DFT results

r²SCAN gives La1 Pt2 Zn4 in P4_2/mnm, No. 136 a volume per atom of 17.6 Å³ per atom.
r²SCAN predicts that NaCu2Al3 in P6/mmm has a volume per atom of 16.8 Å³ per atom.
r²SCAN predicts that NiBe3 in I4/mmm has a volume per atom of 8.3 Å³ per atom.
r²SCAN predicts that Ag5 Pd3 in R-3m, No. 166 has a volume per atom of 16.2 Å³ per atom.